| crystal | space group | case | theory | lowest optical phonon at the zone centre (negative if imaginary) [cm⁻¹] |
|---|---|---|---|---|
| tetragonal Be1 Cu2 Sn1 Te4 | I-4 | ε_[100] = -2.4%, uniaxial | r²SCAN | 58.99 |
| BaCdOPo | P63mc | - | r²SCAN | 29.82 |
| TiNbMoZn | P4mm | -1% uniaxial strain along [001] | PET-OMat-S (machine-learned potential) | 133.4 |
| orthorhombic Ag2 Al1 Ba2 | Immm | using the Sr2Ag2Al cell parameters | PET-OMAD-S (machine-learned potential) | 66.21 |